Simulation summary

rev-vdW-DF2 predicts that CH3C(C)C(CH)CH3(ads) on Ru(0001) has a shortest interfacial C–Ru bond, adsorbate C to surface Ru of 1.99 Å, a r_max(C–C), adsorbate-internal bonds of 1.50 Å and a r(C–H) within the adsorbate of 1.15 Å.
rev-vdW-DF2 gives HCHO adsorbed on bare RuAl(110) (coverage 1.00 per nm², intact) a closest bonding distance of adsorbate C to surface Ru of 2.15 Å.
rev-vdW-DF2 predicts that CH3CCCCH2 adsorbed on Ru/Si-terminated CsCl-type RuSi(110) has a shortest interfacial C–Ru bond, adsorbate C to surface Ru of 2.10 Å, a shortest interfacial C–Si bond, adsorbate C to surface Si of 1.88 Å and a r_max(C–C), adsorbate-internal bonds of 1.51 Å.